Simulation summary

With r2SCAN, we obtain for Sc3As2Se [Immm, orthorhombic] a bulk modulus of 90 GPa.